First-principles data

- substrate-free ZrO2 film 5 cation layers thick, cut parallel to the (101) plane of the tetragonal P42/nmc crystal, indexed with a = 3.6 Å, b = 3.6 Å, c = 5.2 Å, 2 × (O → NH) per 45 Å² on each surface: r2SCAN+rVV10 (remark: not checked against measurements) mean effective coordination number CN_eff for cation plane 1 from the top surface and its counterpart from the bottom surface 6.2, mean effective coordination number CN_eff for cation plane 2 from the top surface and its counterpart from the bottom surface 7.0, mean effective coordination number CN_eff for cation plane 3 from the top surface and its counterpart from the bottom surface 6.9